Relaxed structures from a DFT study of a free-standing (100) film of 6 cation layers cut from antipolar orthorhombic (Pbca) ZrO2; indexed on a 10.1 × 5.3 × 5.1 Å cell, bare

They can include metastable forms, forms that only their symmetry keeps from distorting, and reference structures, such as a clean host or a free molecule. Many lattices were held, and may come from another functional. Learned potentials proposed many of the starting structures, and made any amorphous part.

A film (24 O and 12 Zr atoms), relaxed in r2SCAN+rVV10:
36
Lattice="5.0853 0 0 0 5.2627 0 0 0 29.1" pbc="T T F"
O 0.318 0.93 6.998
O 2.86 3.562 6.998
Zr 4.187 2.211 7.878
Zr 1.645 4.842 7.878
O 2.739 1.076 8.742
O 0.196 3.707 8.742
O 5.071 1.351 9.704
O 2.529 3.983 9.704
Zr 3.592 0.24 10.618
Zr 1.049 2.872 10.618
O 2.363 1.558 11.55
O 4.906 4.189 11.55
O 4.904 1.563 12.263
O 2.361 4.195 12.263
Zr 1.046 0.25 13.206
Zr 3.589 2.882 13.206
O 2.48 1.403 14.164
O 5.023 4.035 14.164
O 0.057 1.228 14.936
O 2.599 3.859 14.936
Zr 1.491 2.381 15.894
Zr 4.033 5.013 15.894
O 2.716 1.066 16.837
O 0.173 3.698 16.837
O 0.171 1.071 17.55
O 2.713 3.702 17.55
Zr 4.027 2.389 18.482
Zr 1.485 5.02 18.482
O 2.549 1.277 19.396
O 0.006 3.908 19.396
O 4.882 1.551 20.357
O 2.339 4.183 20.357
Zr 3.433 0.416 21.222
Zr 0.891 3.047 21.222
O 2.218 1.696 22.102
O 4.761 4.328 22.102
